MACE-MPA-0 (machine-learned potential) gives Ag4RhCu [I422] (remark: doubtful: the cell is unstable against strain in DFT) an elastic constant C11 of 92.80 GPa, an elastic constant C12 of 106.1 GPa, an elastic constant C13 of 68.45 GPa, an elastic constant C33 of 134.1 GPa and an elastic constant C44 of 18.69 GPa.

r2SCAN+D3(BJ)-ATM gives Ba2ScO3F [P4/nmm] a hole effective mass mh* harmonically averaged over directions of 2.048 m_0.